DFT results

[HSE06] cubic yttrium oxide (space group Ia-3), Ca on the Y site neighboring Hf on the Y site, charge +1, spin 1/2, on the Y site with 6 O at a mean 2.28 Å and the Y site with 6 O at a mean 2.28 Å, about C1 symmetry, nucleus: Y with 6 O at 2.17 to 2.53 Å, 2.53 Å from the atom with the most spin (remark: the isotropic part lacks core polarization): smallest-magnitude principal value of the ⁸⁹Y hyperfine tensor = 4.38 MHz, intermediate-magnitude principal value of the ⁸⁹Y hyperfine tensor = 10.5 MHz, largest-magnitude principal value of the ⁸⁹Y hyperfine tensor = 10.7 MHz